Computed values

| Formula | Space group | System | Theory | Remark | Result |
|---|---|---|---|---|---|
| P1 W1 | I41md | - | PBE | - | lowest zone-center optical phonon frequency (negative if imaginary) 112.8 cm^-1 |
| Hf1 O4 Zr1 | Pmmn | at 3 GPa | PBE | doubtful | harmonic average of the effective mass of holes over crystal directions 1.171 m_e |
| Al3 Cd5 | Amm2 | - | PBEsol | - | longest center-to-vertex distance in the Cd coordination polyhedron 3.137 Å |
| B4 Co1 Fe3 | Pm | +2% uniaxial strain parallel to [001] | r2SCAN+rVV10 | - | magnetic moment per atom 0.67 μB per atom |
| Mo1 S1 Se3 Sn1 | P3m1 | - | PBE+D3(BJ) | - | density 6.253 g cm⁻³; mean distance to the closest neighbouring atom 2.600 Å; length of lattice vector a 3.450 Å; unit cell dimension c 12.46 Å; mean Sn-site bond distance (CN = 6) 2.698 Å |
| Ca1 I8 Pb3 | - | sheet, biaxial strain ε∥ = +0.75% | PBE+D3(BJ) | - | electron affinity χ 3.80 eV |
| Al1 Nb1 O6 Sr2 | P4/mmm | uniaxial [100] strain of +1.5%, laterally clamped | r2SCAN | - | strain energy per atom 2.678 meV atom⁻¹; tension-positive uniaxial stress 5.043 GPa |
| Cd2 Pt1 Zn1 | P4/mmm | - | SevenNet-l3i5 (machine-learned potential) | without LO-TO splitting | top zone-centre optical mode 190 cm^-1 |